Computed values

interstitial H in amorphous In-Ga-Sn-Zn oxide (In:Ga:Sn:Zn = 2:1:1:2) was studied in DD-PBE0 (remark: a learned potential made the glass; leaves out levels buried in the valence band), where its SD over sites of the filled KS level of H, q = -1 equals 0.19 eV.